First-principles data

Calculations on SrRhO6I (space group P312) with PBEsol yield a bulk modulus B of 102 GPa.
With HSE06, we obtain for BiAuKCs (space group Ama2) a Voigt–Reuss–Hill shear modulus of 4.77 GPa, a polycrystalline Young's modulus (Hill) of 12.79 GPa, a highest Γ-point phonon frequency of the simulation cell of 147.4 cm-1, an alloy formation enthalpy from the Cmcm parent compounds Cs2AuBi and K2AuBi of 15.24 meV per atom, a Poisson's ratio (Hill) of 0.341 and a polycrystalline longitudinal sound velocity of 1.842 km/s.
With LDA, we obtain for Cd2BeSTe2 (space group Cm) a theoretical Eg (direct) of 1.037 eV.
Calculations on Cu2SiO4 (space group I-42d) with PBEsol yield a net magnetic moment μ of 0.18 μB per atom.